Formula & Symmetry & Case & Theory & Remark & Result \\
\hline
cubic MgZn$_{3}$Se$_{4}$ & P$\bar{4}$3m, cubic & constrained to the MgZn$_{3}$Po$_{4}$ lattice & HSE06 & - & electron effective mass 0.11 m_e \\
trigonal Hf$_{2}$NbSe$_{3}$Te$_{3}$ & P3m1, trigonal & +1% (0001) biaxial strain & HSE06 & - & calculated band gap 0.00 eV \\
orthorhombic In$_{7}$AlSb$_{8}$ & Pmm2, orthorhombic & uniaxial strain ε = -4.5% along [001] & r2SCAN-L & doubtful: the cells may differ in a second way, such as a distortion that only some of them made, so their differences needn't come from the stated change & density of states within about 0.4 eV of the Fermi level 0.400 states/eV per atom \\
monoclinic HfZr$_{2}$TiN$_{4}$ & C2, monoclinic & - & PBEsol & - & density of states within about 0.4 eV of the Fermi level 0.351 states/eV per atom \\
monoclinic Ca$_{2}$AgBiTe$_{4}$ & P2/m, monoclinic & - & PBEsol & - & hole mass (harmonic mean over directions) 0.259 m_e; shear modulus (Hill average) 21.01 GPa; Young's modulus (Hill average) 54.88 GPa; Poisson's ratio (Hill average) 0.306; longitudinal speed of sound in a polycrystal 3.467 km/s \\
HfSe & Cmcm & - & AM05 & - & density of states within about 0.4 eV of the Fermi level 0.331 states/eV per atom \\
monoclinic Rh$_{2}$Co$_{8}$Ni & C2/m, monoclinic & - & r²SCAN & - & volume 11.5 Å³/atom \\
cubic Sc$_{6}$In$_{2}$N & Fm$\bar{3}$m, cubic & +3% biaxial (111) strain at constant perpendicular cell length & PET-OMat-S (machine-learned potential) & - & energy relative to the unstrained cell 20.41 meV/atom; mean in-plane stress, positive in tension 4.942 GPa \\